Computed values

[r2SCAN meta-GGA] La2InBi5 in Cmmm: density of states within about 0.4 eV of the Fermi level = 0.577 states/eV per atom
[r2SCAN meta-GGA] BaAl4O7 in P6_3/m: mean electron effective mass = 0.49 m_e
[r2SCAN+SOC] Mo3Al8 in C2/m (remark: doubtful: the average over energy may be far from the value at the Fermi level itself, and can even change the other way): density of states within about 0.4 eV of the Fermi level = 0.165 states/eV per atom
[DFT-LDA] In2Ga6As5Sb3 in P3m1, Sn dopant on a Sb site (next to 1 Ga and 3 In), 1 in every 9 substituted (remark: doubtful: it includes the strain energy of another functional's geometry): substitution energy = 0.30 eV
[TM] alpha-TeO2 in P4_12_12, (101) face, 8.1 Å thick film (remark: doubtful: it includes the strain energy of another functional's geometry): surface energy = 0.45 J/m2
[r2SCAN meta-GGA] Sr2Pd6Ga in C2/m: volume = 19.1 Å³/atom
[GAM] Ca3RhCu in Pmmn, (001) face, 12.9 Å thick film: surface energy = 0.65 J/m2
[HISS] NiO2, S dopant on an O site in a sheet, 1 in every 24 substituted: theoretical widest gap near the Fermi level = 3.385 eV, theoretical gap between filled and empty levels = 3.385 eV
[r2SCAN meta-GGA] BaSrPtZn in R3m, Ca dopant on a Sr site, 1 in every 7 substituted: density of states within about 0.4 eV of the Fermi level = 0.697 states/eV per atom
[DFT (PBEsol)] Ba5InSi2 in I4/mcm, neutral Si vacancy, 32-atom cell, μ_i = μ_i(pure element): formation energy = 1.42 eV
[WC] Pb3S2Se in P2_1/m, (010) face, 6.0 Å thick film (remark: doubtful: it includes the strain energy of another functional's geometry): surface energy = 0.23 J/m2
[r2SCAN+SOC] ZrTa5Nb4 in P4/mmm, (110) face, 9.3 Å thick film: theoretical band gap = 0.00 eV
[DFT (PBEsol)] Y6C2N in C2/m, (010) face, 3.5 Å thick film: work function = 2.83 eV
[AK13] Li2SiSe2S in Cmc21: theoretical band gap = 3.33 eV
[r2SCAN meta-GGA] Sr2Zn3Ga5 in P-4m2, neutral Ga vacancy (site 4 of 4), 30-site supercell: mean outward shift of the defect site's first shell of neighbours = -0.063 Å, largest shift of a host atom = 0.387 Å
[r2SCAN+SOC] TaW7 in P-4m2, Zr dopant on a Ta site, 1 in every 4 substituted (remark: doubtful: it includes the strain energy of another functional's geometry): substitution energy = 0.88 eV
[DFT (PBEsol)] Zr5TaZn4 in P4/mmm (remark: without LO-TO splitting): highest zone-center phonon frequency = 198 cm-1
[PBEsol+DMFT] Co2Ga2Sn in P-3m1: theoretical band gap = 0.00 eV
[optB88-vdW] Sb2Se3 in P21/m: theoretical band gap = 0.30 eV; vs experiment: Sb2Se3 (Pnma): band gap 1.2 eV (300 K)
[GW (G0W0@r2SCAN)] MgZnO2 in Pmma, (100) face, 6.4 Å thick film: theoretical band gap = 4.90 eV; vs experiment: Mg0.5Zn0.5O (alloy): band gap 4.5 eV (film)
[HSEsol] Li2Ba2ThS5 in C2/m, (100) surface, 12.0 Å film: ionization energy = 5.39 eV
[DFT (PBEsol)] Sr2TiRuO6 in Fm-3m, neutral Sr vacancy, 40-site supercell: density of states within about 0.4 eV of the Fermi level = 0.361 states/eV per atom, spin polarisation near the Fermi level = -9.72 %, net spin moment of the cell = 7.272 μB, largest spin moment on one atom = 1.009 μB
[r2SCAN meta-GGA] Co3Ga2Ge2 in C2/m: volume = 12.9 Å³/atom
[MACE-MPA-0 (machine-learned potential)] GaAlPSb in P2/m, neutral Ga vacancy, 32-atom cell, μ_i = μ_i(pure element): formation energy = 0.83 eV
[r2SCAN meta-GGA] Nb7Pt in R-3m, neutral Nb vacancy (site 3 of 3), 32-atom supercell, Pt-rich conditions: formation energy = 3.27 eV
[DFT-LDA] LaAg2Zn2 in I4/mmm, (100) face, 8.5 Å thick film (remark: doubtful: it includes the strain energy of another functional's geometry): surface energy = 1.07 J/m2
[BEEF-vdW] MgZn4S4Se in Imm2, (100) face, 3.9 Å thick film: ionization energy = 6.20 eV
[r2SCAN+rVV10] Cd5Zn2STe6 in P1, As substituting for Te (site 6 of 6), 1 in 12: theoretical widest gap near the Fermi level = 1.100 eV, theoretical gap between filled and empty levels = 0.000 eV
[OFR2] RhZnSn in F-43m, (110) face, 10.7 Å thick film (remark: doubtful): density of states within about 0.2 eV of the Fermi level = 0.512 states/eV per atom
[r2SCAN meta-GGA] Bi2Si3O9 in P6_3/m, Ir dopant on a Bi site, 1 in every 4 substituted: lattice constant a = 6.658 Å, lattice constant c = 9.569 Å, mean distance from the doped site to its 3 nearest neighbours = 1.981 Å, change in volume per atom = -4.756 %
[r2SCAN meta-GGA] Rb2CoF4 in I4/mmm: formation energy = -2.67 eV/atom
[HISS] HfNb2TiO8 in Pm: density of states within about 0.4 eV of the Fermi level = 0.148 states/eV per atom